{"formula": "TiSn₂S₄Se₂", "sg": "P3̄m1, No. 164", "case": "(0001)-plane biaxial strain: +1.6%", "xc": "PBE+D3(BJ)", "remark": "doubtful: the gap is so narrow that the bands may be inverted", "mean electron mass [electron masses]": 0.46}
{"formula": "Cd₅ZnSSe₅", "sg": "Cm, No. 8", "case": "ε_[010] = -1.2%, uniaxial", "xc": "r2SCAN", "longest distance from Zn to its first shell of neighbours [Å]": 2.507, "mean transverse strain [%]": 0.412}
{"formula": "NbW", "sg": "I41/amd", "case": "-1% biaxial strain in the (110) plane", "xc": "PBE", "volume [Å³ per atom]": 16.8}
{"formula": "TiCoGe2", "sg": "Pmn21", "xc": "SCAN", "remark": "doubtful: it includes the strain energy of another functional's geometry", "energy of formation [eV per atom]": -0.29}
{"formula": "Hf₄ZrN₅", "sg": "R3̄m, No. 166", "xc": "PBEsol", "volume [Å³ per atom]": 11.5}
{"formula": "LaTaO₄", "sg": "P4̄m2, No. 115", "case": "at the lattice parameters of LuTaO₄", "xc": "PBEsol", "mean electron mass [electron masses]": 0.71}
{"formula": "Au₃PdSb", "sg": "P2/m, No. 10", "xc": "PET-OMat-S (machine-learned potential)", "lowest optical phonon at the zone centre (negative if imaginary) [cm⁻¹]": 21.99}
{"formula": "NiPd₂Zn", "sg": "P4/mmm, No. 123", "xc": "revPBE", "volume [Å³ per atom]": 14.0}
{"formula": "Li₂Cu₂NCl", "sg": "Immm, No. 71", "case": "(010)-plane biaxial strain: +1%", "xc": "PBEsol", "remark": "doubtful", "mean electron mass [electron masses]": 0.66}
{"formula": "MgSiN2", "sg": "P-6m2", "xc": "r2SCAN", "density [g/cm³]": 3.428, "mean distance to the nearest neighbour [Å]": 1.948, "lattice constant a [Å]": 3.374, "lattice constant c [Å]": 3.951, "mean distance from the Mg site to its 5 nearest neighbours [Å]": 1.959, "lab value": "MgSiN2 (Pna21): density 3140 kg/m³ (ceramic, 300 K)"}
{"formula": "LaBO₃", "sg": "Pnma, No. 62", "case": "at 3 GPa", "xc": "PBEsol", "remark": "without LO-TO splitting", "top optical phonon [cm⁻¹]": 1373}
{"formula": "Mg3Zn3W2N8", "sg": "Pm", "xc": "HSE06@PBE", "theoretical smallest direct gap [eV]": 4.537}
{"formula": "Ni₂Ge", "sg": "P6₃/mmc, No. 194", "case": "at 20 GPa", "xc": "LDA", "volume [Å³ per atom]": 10.2}
{"formula": "BaZrTe₃", "sg": "Pnma, No. 62", "xc": "r2SCAN", "volume [Å³ per atom]": 34.3}
{"formula": "TbNi4Si", "sg": "Cmmm", "xc": "PET-OMat-S (machine-learned potential)", "volume [Å³ per atom]": 13.6}
{"formula": "NbZr₂O₆", "sg": "I4/mmm, No. 139", "case": "(110)-plane biaxial strain: +1.2%", "xc": "PBE", "volume [Å³ per atom]": 11.2}